Crystal & Space group & System & Theory & Result \\
\hline
Pb2GeSiO8 & C2/m & - & mBJ & reciprocal of the direction-averaged inverse hole effective mass 3.418 m_0 \\
SnSi3C4 & P-43m & +1% uniaxial strain along [111] & GFN1-xTB (tight binding) & minimum optical phonon frequency ω_min at the Γ point (imaginary modes negative) 188.0 cm⁻¹ \\
Hf1 Mo1 N2 & P-6m2 & at the lattice parameters of HfZrN2 & GGA-PBEsol & electronic density of states near the Fermi level (within about 0.2 eV) 0.680 states/eV per atom \\
ordered Mg0.2Zn0.8S & R3m & (0001)-plane biaxial strain: +3%, cell clamped out of plane & PBE+D4 & reciprocal of the direction-averaged inverse hole effective mass 0.456 m_0 \\